Calculated properties

1. GaInCu2S4 in I-42m: r2SCAN+SOC (remark: The undoped crystal's own electrons and holes change the coefficient by 10 μV/K or more up to 10¹⁸ per cm³ at 600 K and up to 10¹⁹ at 900 K, and the second set's often at heavier doping and lower temperature too. Those values, of which some even have their sign reversed, hang on the gap, and on giving electrons and holes the same relaxation time. r2SCAN usually makes a gap too narrow. HSE06 gives these bands a gap of 1.42 eV) relaxation-time-normalized electrical conductivity of the undoped crystal parallel to the a axis at room temperature 2.4e-05 ×10¹⁸ per Ω m s, relaxation-time-normalized electrical conductivity of the undoped crystal parallel to the a axis at 600 K 0.020 ×10¹⁸ per Ω m s, relaxation-time-normalized electrical conductivity of the undoped crystal parallel to the a axis at 900 K 0.24 ×10¹⁸ per Ω m s, intrinsic σ/τ along c at room temperature 2.2e-05 ×10¹⁸ per Ω m s, intrinsic σ/τ along c at 600 K 0.018 ×10¹⁸ per Ω m s, intrinsic σ/τ along c at 900 K 0.22 ×10¹⁸ per Ω m s